DFT results

MACE-MPA-0 (machine-learned potential) run on ordered Mg0.4Zn0.6O (Imm2, no. 44) finished: bulk modulus K = 123 GPa
PET-MAD-S 1.6 (machine-learned potential) run on ordered Al2As0.25P0.75Bi (R3m, no. 160) finished: C44 = 27.80 GPa, highest Gamma-point phonon wavenumber of the calculated cell = 401.1 cm⁻¹, ΔE_mix vs. R3m Al2AsBi and R3m Al2PBi = 1.254 meV per atom
r2SCAN meta-GGA run on ordered Al0.25In0.5Ga0.25P (Pm, no. 6), point defect Si_{P} (site 2 of 4), dopant: Si, 6.25% finished: a = 6.635 Å, unit-cell edge length b = 3.989 Å, cell length c = 6.972 Å, mean dopant–neighbour distance over the 4 closest atoms = 2.487 Å, ΔV_atom/V_atom = 0.636 %
DFT (PBEsol) run on AlZnScO4 (R3m, no. 160) finished: formation energy from the elements = -2.56 eV per atom